Q: What does optB88-vdW give for monoclinic Li2TeIBr5 [Cm] (+2% uniaxial strain along [100])?
A: The calculated band gap is 1.73 eV.

Q: What does evGW0@r²SCAN give for monoclinic Zn5NiO6 [C2/m]?
A: The calculated band gap is 2.67 eV.

Task: estimate the MS2 result for Sr2AgAs [Fm-3m] (remark: doubtful: the gap is so narrow that the bands may be crossed or inverted).
Answer: calculated band gap 0.12 eV

Q: What does DD-RSH-CAM give for monoclinic ordered Ga0.25Al0.75P0.25As0.75 [Pm]?
A: The calculated band gap is 1.99 eV.

As measured, unstrained WO3 (P21/c) has a band gap of 2.6 eV.
Task: estimate the PBEsol result for tetragonal WO3 [P4/nmm] (-2.4% biaxial strain in the (100) plane).
Answer: calculated band gap 0.54 eV

Q: What does rev-vdW-DF2 give for orthorhombic NbPt2 [Immm]?
A: The calculated band gap is 0.00 eV.

Task: estimate the PBEsol+DMFT result for rhombohedral In2Ga2TiN5 [R3m].
Answer: calculated band gap 0.00 eV

Task: estimate the r²SCAN+D3(BJ) result for monoclinic ordered Ca2SiSe0.5S3.5 [Pm].
Answer: calculated band gap 3.28 eV

Task: estimate the HSE06 result for rhombohedral ZnZrF6 [R-3].
Answer: calculated band gap 8.78 eV

Q: What does HSE06 give for monoclinic AcAg2BSe2S2 [C2]?
A: The calculated band gap is 1.31 eV.

Q: What does CAM-B3LYP give for orthorhombic HfPb2GeO8 [Pmmm] (on the lattice of HfSn2GeO8)?
A: The calculated band gap is 5.22 eV.

Task: estimate the GFN1-xTB (tight binding) result for rhombohedral CSi7 [R3m] (remark: doubtful: so small a gap may close between the k-points).
Answer: calculated band gap 0.10 eV